Task: estimate the PBEsol result for Ru at the coincidence interface of Mo(110) with TiN(001) (one solute atom per 0.84 nm², matched at 12:10 surface cells, rotated by 26.2°, TiN strained by -1.9% and -4.1%) (remark: the same calculation in r2SCAN missed its lab check; an idealized interface, with no sites tried inside the TiN; the fracture surfaces are metastable).
Answer: Rice-Wang change in the work of separation per solute atom (negative if embrittling) (solute on the Mo fracture surface) -0.23 eV

Q: What does RPBE give for Cl→Al substitution (Cl in place of Al) at the Σ3 (112)[1-10] symmetric tilt GB in CsCl-structure NiAl (areal solute density 1/0.80 nm⁻²) (remark: not checked against measurements)?
A: The Rice-Wang change in the work of separation per solute atom (negative if embrittling) (solute at its most stable site on either fracture surface) is -4.46 eV.

Q: What does RPBE give for Sb replacing Si at the (111) twin boundary in NiSi with the MnP structure (areal solute density 1/1.14 nm⁻²) (remark: not checked against measurements; the cut leaves faces that lie above the crystal's plain ones)?
A: The Rice-Wang change in the work of separation per solute atom (negative if embrittling) (solute at its most stable site on either fracture surface) is -1.73 eV.

Q: What does r²SCAN give for W at the Σ5 (210)[001] symmetric tilt grain boundary in fcc Ir (one solute atom per 0.83 nm²) (remark: only its sign was checked against measurements; the fracture surfaces are metastable)?
A: The Rice-Wang change in the work of separation per solute atom (negative if embrittling) (solute at its most stable site on either fracture surface) is -0.12 eV and the change in the work of separation per area (solute at its most stable site on either fracture surface) is -0.02 J/m².

Q: What does RPBE give for N in fcc Cu at the Σ = 11 symmetric tilt boundary, GB plane (113), rotation axis [1-10] (areal solute density 1/0.85 nm⁻²) (remark: only its sign in r2SCAN was checked against measurements)?
A: The Rice-Wang change in the work of separation per solute atom (negative if embrittling) (solute at its most stable site on either fracture surface) is -0.59 eV.

Q: What does PBEsol give for W segregated at the Σ3 (111)[1-10] symmetric tilt grain boundary in fcc Rh (areal solute density 1/0.75 nm⁻²) (remark: only its sign in r2SCAN was checked against measurements)?
A: The Rice-Wang change in the work of separation per solute atom (negative if embrittling) (solute at its most stable site on either fracture surface) is -0.29 eV.

Task: estimate the r²SCAN result for bcc W Σ3 (111)[1-10] symmetric tilt grain boundary containing Si solute (areal solute density 1/0.70 nm⁻²) (remark: only its sign was checked against measurements).
Answer: Rice-Wang change in the work of separation per solute atom (negative if embrittling) (solute at its most stable site on either fracture surface) -0.51 eV and change in the work of separation per area (solute at its most stable site on either fracture surface) -0.12 J/m²

Q: What does RPBE give for Mg at the Σ13 (510) symmetric tilt grain boundary about [001] in bcc Mo (areal solute density 1/0.76 nm⁻²) (remark: only its sign in r2SCAN was checked against measurements)?
A: The Rice-Wang change in the work of separation per solute atom (negative if embrittling) (solute at its most stable site on either fracture surface) is -1.30 eV.

Task: estimate the RPBE result for B at the (11-21)[1-100] symmetric tilt grain boundary in hcp Ru (one solute atom per 0.84 nm²) (remark: only its sign in r2SCAN was checked against measurements).
Answer: Rice-Wang change in the work of separation per solute atom (negative if embrittling) (solute left where the cleavage finds it) -1.08 eV

Task: estimate the RPBE result for Ti at the Rh(111)/β-Si3N4(0001) coincidence interface (one impurity atom per 1.56 nm², near-coincidence match of 25:3 surface cells, in-plane rotation 30°, misfit accommodated by straining Si3N4 2% and 2%) (remark: the same calculation in r2SCAN missed its lab check; an idealized interface, with no sites tried inside the Si3N4; includes a transfer of charge that parted faces wouldn't have).
Answer: Rice-Wang change in the work of separation per solute atom (negative if embrittling) (solute on the Si3N4 fracture surface) 1.95 eV

Task: estimate the PBEsol result for O at the coincidence interface of Ru(0001) with Ta-terminated WC-type TaN(0001) (one solute atom per 1.01 nm², matched at 16:13 surface cells, rotated by 13.9°, TaN strained by 2.2% and 2.2%) (remark: the same calculation in r2SCAN missed its lab check; an idealized interface, with no sites tried inside the TaN; the conductor would break within itself first).
Answer: Rice-Wang change in the work of separation per solute atom (negative if embrittling) (solute on the TaN fracture surface) -3.14 eV

Q: What does RPBE give for S substituting for Ni at the Σ5 (310)[001] symmetric tilt grain boundary in fluorite NiSi2 (one solute atom per 0.92 nm²) (remark: not checked against measurements; the fracture surfaces are metastable; the cut leaves faces that lie above the crystal's plain ones)?
A: The Rice-Wang change in the work of separation per solute atom (negative if embrittling) (solute left where the cleavage finds it) is 0.41 eV.

Task: estimate the RPBE result for Sb substitutional for Si at the C11b MoSi2 (211) twin boundary (areal solute density 1/0.85 nm⁻²) (remark: not checked against measurements).
Answer: Rice-Wang change in the work of separation per solute atom (negative if embrittling) (solute left where the cleavage finds it) -1.08 eV

Q: What does PBEsol give for interstitial N at the coincidence interface of Si-terminated NiSi2(111) with Ta-terminated WC-type TaN(0001) (one solute atom per 0.88 nm², matched at 7:12 surface cells, rotated by 10.9°, TaN strained by -1% and -1%) (remark: the same calculation in r2SCAN missed its lab check; an idealized interface, with no sites tried inside the TaN; the conductor would break within itself first)?
A: The Rice-Wang change in the work of separation per solute atom (negative if embrittling) (solute on the NiSi2 fracture surface) is 1.59 eV.

Q: What does r²SCAN give for Mo at the Ru(0001)/Si-terminated 3C-SiC(111) coincidence interface (one impurity atom per 0.76 nm², near-coincidence match of 4:3 surface cells, in-plane rotation 30°, misfit accommodated by straining SiC 1.4% and 1.4%) (remark: this method missed its lab check; an idealized interface, with no sites tried inside the SiC; includes a transfer of charge that parted faces wouldn't have)?
A: The Rice-Wang change in the work of separation per solute atom (negative if embrittling) (solute on the SiC fracture surface) is 1.91 eV and the change in the work of separation per area (solute on the SiC fracture surface) is 0.40 J/m².

Q: What does r²SCAN give for substitutional S at the Al site of the Σ5 (310)[001] symmetric tilt grain boundary in CsCl-type RhAl (areal solute density 1/0.84 nm⁻²) (remark: not checked against measurements)?
A: The Rice-Wang change in the work of separation per solute atom (negative if embrittling) (solute at its most stable site on either fracture surface) is -2.10 eV, the change in the work of separation per area (solute at its most stable site on either fracture surface) is -0.40 J/m² and the free-surface segregation energy from a substitutional site in bulk RhAl (negative if bound) (solute at its most stable site on either fracture surface) is -4.13 eV.